When ThRu4As12 (Im-3) (temperature: 300, grain: 50) is calculated with Boltzmann equation in PET-MAD, on a structure that the potential relaxed and DFT didn't, the κ_l,avg (grain size 50 nm, 300 K, MLIP-BTE) is 2.61 W/mK.
When GaGeTe (No. 166) (temperature: 300, grain: 50) is calculated with Boltzmann equation in PET-MAD, on a structure that the potential relaxed and DFT didn't, the κ_l,avg (grain size 50 nm, 300 K, MLIP-BTE) is 4.85 W/mK.
When Cu3Mg2SbO6 (P63/mcm) (temperature: 300, grain: 50) is calculated with Boltzmann equation in PET-MAD, on a structure that the potential relaxed and DFT didn't, the κ_l,avg (grain size 50 nm, 300 K, MLIP-BTE) is 7.78 W/mK.
When FeTe2 (No. 205) (temperature: 300, grain: 50) is calculated with Boltzmann equation in PET-MAD, on a structure that the potential relaxed and DFT didn't, the κ_l,avg (grain size 50 nm, 300 K, MLIP-BTE) is 5.01 W/mK.
When Ga2AgSi2As5 (No. 5) (temperature: 300, grain: 50) is calculated with Boltzmann equation in PET-MAD, on a structure that the potential relaxed and DFT didn't, the κ_l,avg (grain size 50 nm, 300 K, MLIP-BTE) is 2.17 W/mK.
When Mg2OsO6 (P42/mnm) (temperature: 300, grain: 50) is calculated with Boltzmann equation in PET-MAD, on a structure that the potential relaxed and DFT didn't, the κ_l,avg (grain size 50 nm, 300 K, MLIP-BTE) is 5.83 W/mK.
When LiScMg2Sn2 (P-4m2) (temperature: 300, grain: 50) is calculated with Boltzmann equation in PET-MAD, on a structure that the potential relaxed and DFT didn't, the κ_l,avg (grain size 50 nm, 300 K, MLIP-BTE) is 2.56 W/mK.
We ran Boltzmann equation in PET-MAD, on a structure that the potential relaxed and DFT didn't on HfNb3O6 (R-3) (temperature: 300, grain: 50) and found that its κ_l,avg (grain size 50 nm, 300 K, MLIP-BTE) is 3.17 W/mK.
We ran Boltzmann equation in PET-OMat, on a structure that the potential relaxed and DFT didn't on PtCuO2 (No. 53) (temperature: 300, grain: 50) and found that its κ_l,avg (grain size 50 nm, 300 K, MLIP-BTE) is 10.00 W/mK.
We ran Boltzmann equation in PET-MAD, on a structure that the potential relaxed and DFT didn't on Au6NiZnO12 (No. 166) (temperature: 300, grain: 50) and found that its κ_l,avg (grain size 50 nm, 300 K, MLIP-BTE) is 5.54 W/mK.
When VCuO2 (No. 166) (temperature: 300, grain: 50) is calculated with Boltzmann equation in PET-OMat, on a structure that the potential relaxed and DFT didn't, the κ_l,avg (grain size 50 nm, 300 K, MLIP-BTE) is 10.26 W/mK.
We ran Boltzmann equation in PET-MAD, on a structure that the potential relaxed and DFT didn't on GaIn4YN6 (No. 160) (temperature: 300, grain: 50) and found that its κ_l,avg (grain size 50 nm, 300 K, MLIP-BTE) is 6.93 W/mK.
We ran Boltzmann equation in PET-MAD, on a structure that the potential relaxed and DFT didn't on CdAs2 (No. 98) (temperature: 300, grain: 50) and found that its κ_l,avg (grain size 50 nm, 300 K, MLIP-BTE) is 1.68 W/mK.
We ran Boltzmann equation in PET-MAD, on a structure that the potential relaxed and DFT didn't on W6HfO14 (No. 143) (temperature: 300, grain: 50) and found that its κ_l,avg (grain size 50 nm, 300 K, MLIP-BTE) is 3.70 W/mK.
We ran Boltzmann equation in PET-MAD, on a structure that the potential relaxed and DFT didn't on In5YN6 (No. 157) (temperature: 300, grain: 50) and found that its κ_l,avg (grain size 50 nm, 300 K, MLIP-BTE) is 14.95 W/mK.
We ran Boltzmann equation in PET-MAD, on a structure that the potential relaxed and DFT didn't on WO2 (No. 19) (temperature: 300, grain: 50) and found that its κ_l,avg (grain size 50 nm, 300 K, MLIP-BTE) is 5.38 W/mK.
We ran Boltzmann equation in PET-MAD, on a structure that the potential relaxed and DFT didn't on BiMg2CaN (No. 123) (temperature: 300, grain: 50) and found that its κ_l,avg (grain size 50 nm, 300 K, MLIP-BTE) is 3.44 W/mK.
We ran Boltzmann equation in PET-MAD, on a structure that the potential relaxed and DFT didn't on Cu6PbO8 (No. 225) (temperature: 300, grain: 50) and found that its κ_l,avg (grain size 50 nm, 300 K, MLIP-BTE) is 5.09 W/mK.
We ran Boltzmann equation in PET-MAD, on a structure that the potential relaxed and DFT didn't on Pb4Mg2Sc3Li3 (No. 215) (temperature: 300, grain: 50) and found that its κ_l,avg (grain size 50 nm, 300 K, MLIP-BTE) is 2.06 W/mK.
We ran Boltzmann equation in PET-OMat, on a structure that the potential relaxed and DFT didn't on IrVB2O6 (R-3) (temperature: 300, grain: 50) and found that its κ_l,avg (grain size 50 nm, 300 K, MLIP-BTE) is 12.16 W/mK.
When VIrO4 (No. 74) (temperature: 300, grain: 50) is calculated with Boltzmann equation in PET-MAD, on a structure that the potential relaxed and DFT didn't, the κ_l,avg (grain size 50 nm, 300 K, MLIP-BTE) is 3.17 W/mK.
We ran Boltzmann equation in PET-OMat, on a structure that the potential relaxed and DFT didn't on VSrB2O6 (No. 148) (temperature: 300, grain: 50) and found that its κ_l,avg (grain size 50 nm, 300 K, MLIP-BTE) is 3.23 W/mK.
When Tl2TeO6 (No. 150) (temperature: 300, grain: 50) is calculated with Boltzmann equation in PET-MAD, on a structure that the potential relaxed and DFT didn't, the κ_l,avg (grain size 50 nm, 300 K, MLIP-BTE) is 1.61 W/mK.
We ran Boltzmann equation in PET-MAD, on a structure that the potential relaxed and DFT didn't on Ga2Ru (No. 70) (temperature: 300, grain: 50) and found that its κ_l,avg (grain size 50 nm, 300 K, MLIP-BTE) is 4.13 W/mK.
We ran Boltzmann equation in PET-OMat, on a structure that the potential relaxed and DFT didn't on Be4YbCaAs4 (No. 164) (temperature: 300, grain: 50) and found that its κ_l,avg (grain size 50 nm, 300 K, MLIP-BTE) is 5.08 W/mK.
When IrCuO2 (No. 194) (temperature: 300, grain: 50) is calculated with Boltzmann equation in PET-MAD, on a structure that the potential relaxed and DFT didn't, the κ_l,avg (grain size 50 nm, 300 K, MLIP-BTE) is 10.81 W/mK.